monoclinic MnGeO3 (FM spin arrangement) was studied in PBEsol+U, where its net magnetization equals 1.0 Bohr magnetons per atom. Within sX-LDA, MgSnSi2O7 (C2, #5) is found to have a theoretical minimum direct band gap of 5.270 eV and a median optical excitation energy of 13.40 eV. Within GGA-PBEsol, CaTiAs2O8 (C2/m) is found to have a photon energy at which the absorption coefficient reaches 10 μm⁻¹ of 3.333 eV, a reflectance R at λ = 589 nm of 13.93 %, an index of refraction n for 589 nm light of 2.191, an absorption index k at 589 nm of 0.010, an index of refraction n for 193 nm light of 1.959 and an absorption index k at 193 nm of 0.990. Within r2SCAN meta-GGA, D022 ZrAl3 (I4/mmm) is found to have a C13 of 47.80 GPa, a C33 of 215.5 GPa, a C44 of 98.13 GPa, a Poisson's ratio (Hill) of 0.176, a speed of sound (longitudinal, polycrystalline) of 7.508 km s⁻¹ and a transverse acoustic velocity v_T in polycrystalline form of 4.708 km s⁻¹. Within GGA-PBEsol, Fe3CoMn2 (C2/m, #12) (+1.6% biaxial strain parallel to (001)) (remark: doubtful) is found to have a V/N of 11 Å³ per atom. CdGa3 (Cmmm, #65) (uniaxially strained by +1% along [010]) was studied in r2SCAN meta-GGA (remark: doubtful), where its mean Fermi velocity ⟨v_F⟩ equals 12.14 10⁵ m/s and its E_strained − E_unstrained equals 0.349 meV atom⁻¹. Within r2SCAN meta-GGA, H4Hg2N2BrCl (Pmm2) (-2.4% biaxial strain in the (001) plane) is found to have a directional harmonic mean hole mass ⟨1/m_h*⟩⁻¹ of 0.822 mₑ, an E_strained − E_unstrained of 2.967 meV atom⁻¹ and an average of the two in-plane principal stresses (tension taken as positive) of -1.138 GPa. Cd4SSe3 (Pmm2, #25) was studied in TASK, where its CBM effective mass equals 0.16 mₑ. Within HSE06+BSE, H2CdF4 (C2/m) is found to have a lowest direct exciton binding energy of 1.179 eV and a n(589 nm) with excitonic effects of 1.521. KNi2Te2 (I4/mmm, #139) was studied in GGA-PBEsol, where its bulk modulus B_0 equals 38 GPa. D03 Fe3Al (uniaxially strained by +1.5% along [110]) was studied in MEAM (force field), where its E_strained − E_unstrained equals 1.814 meV atom⁻¹ and its uniaxial stress (tension positive) equals 3.251 GPa. Within mBEEF, RbSeO4 (P-1, #2) is found to have a V/N of 19 Å³ per atom. Within GGA-PBEsol, Li2ZnSnS4 (Pc) is found to have a CBM effective mass of 0.36 mₑ. A15 Nb3Sn (-3% biaxial strain parallel to (110)) was studied in GGA-PBEsol (remark: doubtful: the cells may differ in a second way, such as a distortion that only some of them made, so their differences needn't come from the stated change), where its density of states N(E) averaged over approximately E_F ± 0.2 eV equals 1.184 states/eV per atom. SnC (P63mc) (+1.6% uniaxial strain along [11-20], other dimensions held) was studied in r2SCAN meta-GGA, where its theoretical minimum direct band gap equals 0.947 eV. PtNiCu3Al5 (P4mm, #99) was studied in HSE06 hybrid DFT, where its E_form equals -0.5 eV atom⁻¹.